compound, space group, case, method, remark, result
NaTh2Ga2Ge2N2, P-3m1, (0001) surface, RPBE, -, RPBE E_ad(OH) -1.59 eV
Rh2Au2Zn3, I4/mmm, (001) surface, RPBE, -, RPBE E_ad(OH) 0.93 eV
Mn4Fe3CuAs4, P-42m, "(001) surface plane, slab: large", RPBE, -, RPBE E_ad(OH) -0.32 eV; RPBE E_ad(COOH) -0.66 eV; OH adsorption energy minus COOH adsorption energy using the RPBE functional 0.34 eV
PdAu, I41/amd, (112) surface plane, RPBE, -, RPBE E_ad(OH) 1.05 eV
CoNi9, P21, (001) surface, RPBE, -, RPBE E_ad(OH) -0.14 eV; DFT-RPBE adsorption energy of atomic hydrogen minus that of OH -0.25 eV
Fe3CuAl4, P4/mmm, "(001) surface plane, slab: large", RPBE, -, RPBE E_ad(OH) -1.40 eV
SmZr2N3, P-3m1, "(01-12) surface plane, slab: large", RPBE, -, RPBE E_ad(OH) -1.57 eV
Cs3Pt2Se4, C2/c, "(110) surface plane, slab: large", RPBE, "relaxed again into space group Cmcm, with a volume 16% larger than its try's", RPBE E_ad(OH) 0.75 eV; RPBE E_ad(OOH) 3.83 eV; OH adsorption energy minus OOH adsorption energy using the RPBE functional -3.08 eV
Ti2ON, R-3m, (10-14) surface, RPBE, -, RPBE E_ad(OH) -1.29 eV
HfPo4Te, Cmcm, "(010) surface plane, slab: large", RPBE, -, RPBE E_ad(OH) 0.96 eV; RPBE E_ad(OOH) 4.67 eV; OH adsorption energy minus OOH adsorption energy using the RPBE functional -3.71 eV
RuIrSb2Te2, P21, "(001) surface plane, slab: large", RPBE, -, RPBE E_ad(OH) 0.55 eV; RPBE E_ad(OOH) 3.54 eV; OH adsorption energy minus OOH adsorption energy using the RPBE functional -2.99 eV
Ti3TaC4, Pm-3m, "(100) surface plane, slab: large", RPBE, -, RPBE E_ad(OH) -0.10 eV